Computed values

crystal	case	theory	remark	result
substitutional Hf_Si near the interface of HfO2 with an Si(001) substrate	lower Si(001)/HfO2 interface (no. 2), 0.4 Å into the amorphous HfO2, site bonded to 2 O + 2 Si	HISS	one site in one model; one charge is only metastable; includes a wider rearrangement of the stack; the same calculation in HSE06 missed its lab check	thermodynamic transition level ε(0/-1) relative to the Si valence band maximum 1.88 eV
H_i near the interfaces of Hf0.5Zr0.5O2 with a SiO2 interlayer on Si(001)	d = 0.7 Å into a-SiO2 from the first SiO2/Hf0.5Zr0.5O2 interface (interface 2), 1×O in the +1 state, 1×Hf in the -1 state	r²SCAN	one site in one model; one charge is only metastable; the H stays a proton, with its electrons on the stack's own atoms; the same calculation in HSE06 missed its lab check	thermodynamic transition level ε(+1/0) relative to the Si valence band maximum 2.21 eV